| crystal | space group | system | functional | remark | computed band gap [eV] |
|---|---|---|---|---|---|
| RbTe | P-62m | at 0.5 GPa | mBEEF | - | 0.95 |
| TlHF2 | No. 166 | - | LC-ωPBE | - | 9.98 |
| MnHgF2 | No. 12 | +1% (001) biaxial strain | GW (G0W0 from r²SCAN) | - | 1.47 |
| LuIn2 | No. 191 | - | PBEsol+D3(BJ) | - | 0.00 |
| TiTa2S2Se4 | No. 156 | - | HSE06+D3(BJ) | - | 0.00 |
| NaMg2InSe4 | I-42m | - | HSE06 | - | 3.01 |
| CsCl-type RhIn | - | +0.5% (110) biaxial strain | r2SCAN | - | 0.00 |
| C5H6N2O5 | No. 2 | pressure: 6 GPa | GW (G0W0 from r²SCAN) | - | 4.51 |
| GeAs4S7 | P-3m1 | on the lattice of GeSb4S7 | HSEsol | - | 0.44 |
| Na2ZrSeO6 | No. 148 | - | HSE06 | - | 3.78 |
| In3Ga4BSb8 | No. 156 | - | WC | - | 0.00 |
| Te2SeSO8 | No. 8 | - | r2SCAN | - | 3.31 |
| PdGa | No. 221 | - | GW (G0W0 from PBEsol) | - | 0.00 |
| Fr3RbAg4 | No. 47 | - | HSE06 | - | 0.00 |
| MgZnSSe | Pm | +0.8% biaxial strain in the (001) plane | GW (G0W0 from r²SCAN) | - | 3.62 |
| β-tetrathiafulvalene (C6H4S4) | - | pressure: 2 GPa | HSE06+D3(BJ) | doubtful: the cell isn't fully relaxed | 2.38 |